First-principles data

[derived from HSE06 and from an estimate of the branch point (r²SCAN+rVV10)] InSeS (P2_1/c): shifted height of the branch point above the valence-band top = 0.92 eV